Within DFT (r2SCAN), beta-HgS(110) surface (space group F-43m) (16.6 Å thick) is found to have a surface energy γ of 0.22 J m⁻².

Within DFT (LDA), KWN2F (space group Pmmm) is found to have an a-axis length of 3.917 Å, a lattice constant b of 3.919 Å and a c-axis length of 4.142 Å.

β-MoSi2(0001) surface (6.6 Å thick) was studied in PET-OMat-S (machine-learned potential), where its surface energy γ equals 1.80 J m⁻².

The neutral V_Ca defect in calcite (CaCO3) (40 atoms/cell) was studied in DFT (PBE), where its calculated widest band gap in the vicinity of the Fermi level equals 5.072 eV and its calculated occupied-unoccupied gap equals 0.000 eV.

CoNiSi4 (space group C2/m) was studied in SevenNet-0 (machine-learned potential), where its atomic volume equals 13.1 Å³ per atom.

Within DFT (PBEsol), RuNiSi4(101) surface (space group P4/mmm) (6.3 Å thick) is found to have a work function of 5.06 eV.

Cs2SnI6 (space group Fm-3m) was studied in PET-OMat-S (machine-learned potential), where its formation energy per atom equals -1.06 eV atom⁻¹.

Within SevenNet-0+D3(BJ) (machine-learned potential), Li8Ge2SO7 (space group Pm) is found to have a bulk elastic modulus of 72 GPa.

L12 ScPt3(111) surface (space group Pm-3m) (4.6 Å thick) was studied in DFT (r2SCAN), where its work function equals 4.80 eV.

The Co_Li defect in InLiO (space group P4/mmm) (dopant: Co, 25%) was studied in DFT (PBEsol), where its a-axis length equals 2.891 Å, its c-axis length equals 4.810 Å, its average distance from the dopant site to its 4 nearest neighbors equals 1.899 Å and its relative variation of the volume per atom equals 1.431 %.

Within DFT (PBEsol), the neutral Ta_Al defect (site 2 of 5) in TaWAl10 (space group P312) (pure-element reservoirs, 36-atom supercell) (remark: doubtful: it includes the strain energy of another functional's geometry) is found to have a formation energy E_f of -0.34 eV.

Within DFT (PBE), PbGeCl4 (space group C2/m) is found to have a density of 4.367 g/cc, an average nearest-neighbour interatomic distance of 2.885 Å and an average nearest-neighbor distance around Ge (CN = 8) of 2.905 Å.